Calculated properties

ZrPdTe4 [C2/m, no. 12]
functional: WC
remark: doubtful: it includes the strain energy of another functional's geometry
energy of mixing from PdTe2 and ZrTe2 in the P-3m1 structure: 104.4 meV/atom